Simulation summary

- CCl4 (carbon tetrachloride) [I-42m]: SCAN+rVV10 formation energy from the elements -0.3 eV per atom
- Ba2CoAuN [P4/mmm]: DFT-LDA formation energy from the elements -0.7 eV per atom
- NbOCl2Br [C2/m]: HSE06+D3(BJ) formation energy from the elements -1.7 eV per atom
- Cu2GeSe2Te [Imm2]: DFT-LDA (remark: doubtful: it includes the strain energy of another functional's geometry) formation energy from the elements -0.2 eV per atom
- ZnIr3Sc2 [P-3m1]: rev-vdW-DF2 (remark: doubtful: it includes the strain energy of another functional's geometry) formation energy from the elements -0.7 eV per atom
- Sn3S3Se2Te [P3m1]: rVV10 formation energy from the elements -0.1 eV per atom
- B2Al5As4Sb3 [R3m]: MACE-MPA-0 (machine-learned potential) formation energy from the elements 0.0 eV per atom
- AuInSb2 [Cmmm]: GGA-PBEsol formation energy from the elements -0.1 eV per atom
- Bi3S3O2 [I4/mmm]: rVV10 formation energy from the elements -0.9 eV per atom
- Bi2Te2O7 [C2/m]: MACE-MPA-0 (machine-learned potential) formation energy from the elements -1.3 eV per atom
- ZnCsI3 [Cmc21]: r2SCAN meta-GGA formation energy from the elements -1.3 eV per atom
- SnHg3ZnTe5 [R3m]: PET-OMAD-S (machine-learned potential) formation energy from the elements -0.1 eV per atom
- CuNb2Ge [P4/mmm]: HSE06 hybrid DFT formation energy from the elements -0.2 eV per atom
- PtRhMo [I4mm]: vdW-DF-cx (remark: doubtful: it includes the strain energy of another functional's geometry) formation energy from the elements -0.3 eV per atom
- Y5In [P4/mmm]: HSE06 hybrid DFT formation energy from the elements -0.2 eV per atom
- GaAgMgTe3 [Cm]: HSE06 hybrid DFT formation energy from the elements -0.6 eV per atom
- YLa3Sb2Se2 [Pm]: PET-OMat-S (machine-learned potential) formation energy from the elements -1.6 eV per atom
- Zn2BeMgS4 [P3m1]: MS1 formation energy from the elements -1.0 eV per atom
- ordered Ba0.375Sr0.625Pb2 [Pm]: vdW-DF-C09 (remark: doubtful: it includes the strain energy of another functional's geometry) formation energy from the elements -0.5 eV per atom
- DyMn2O6 [P-31m]: GGA-PBEsol (remark: not the ground state) formation energy from the elements -2.2 eV per atom
- Au2PdTi [Pmmn]: mBEEF (remark: doubtful: it includes the strain energy of another functional's geometry) formation energy from the elements -0.6 eV per atom
- AlAuNb [P63/mmc]: r2SCAN+rVV10 (remark: doubtful: it includes the strain energy of another functional's geometry) formation energy from the elements -0.3 eV per atom
- ordered In0.8Ga0.2N [R-3m]: r2SCAN+D3(BJ) formation energy from the elements 0.0 eV per atom
- Mo3Ta2Nb [Amm2]: PET-OMAD-S (machine-learned potential) formation energy from the elements -0.1 eV per atom
- PtLaSb [P63mc]: HSE06 hybrid DFT formation energy from the elements -1.4 eV per atom
- Pt2RhZn [Pmm2]: r2SCAN meta-GGA formation energy from the elements -0.2 eV per atom
- La2GaSi [Pmc21]: r2SCAN+SOC formation energy from the elements -0.8 eV per atom
- AuBaSi [P-6m2]: rSCAN formation energy from the elements -0.6 eV per atom
- HgCd2STe2 [Imm2]: DFT-LDA formation energy from the elements -0.3 eV per atom
- BaAs2B2O7 [R32]: r2SCAN+D3(BJ)-ATM formation energy from the elements -2.3 eV per atom
- Th4N4BrF3 [I4mm]: r2SCAN meta-GGA formation energy from the elements -2.7 eV per atom
- PdRaBaO3 [C2/c]: GGA-PBEsol formation energy from the elements -2.0 eV per atom